Calculated properties

initially bare GaAs(110), then modified (added Cl: 1.5 per nm²), recoil ejection of GaCl from the surface, kick along the outward normal to the group GaCl as a whole, which has 3 Ga-As bonds to the surface and whose Ga lies 1.79 Å below the highest atom, 1.35 nm² cell at 0 K, one trajectory after a recoil of 5.022 eV by r2SCAN molecular dynamics → normal translational energy of GaCl at t = 292.51 fs 0.09 eV